Calculated properties

| crystal | symmetry | functional | result |
|---|---|---|---|
| CoNiLa₂O₆ | P2₁/c, no. 14 | r²SCAN+U | second-order elastic constant C44 54.8 GPa; second-order elastic constant C55 83.1 GPa; second-order elastic constant C66 74.5 GPa; second-order elastic constant C15 -1.6 GPa; second-order elastic constant C25 6.7 GPa; second-order elastic constant C35 -6.9 GPa |
| SnBiTe₂ | Cmcm, no. 63 | r²SCAN+rVV10 | average Bader volume per Bi atom 28.8 Å^3; average Bader volume per Sn atom 26.2 Å^3; average Bader volume per Te atom 36.2 Å^3 |
| Hf2Si | P63/mmc | DFT-r2SCAN | mean imaginary dielectric constant ε₂ due to interband transitions at wavelengths of 800 to 2500 nm 51 |
| AgCo₄Hf | F4̄3m, no. 216 | DFT-r2SCAN | magnetisation μ_0M 0.87 T; spin polarization at E_F -52 % |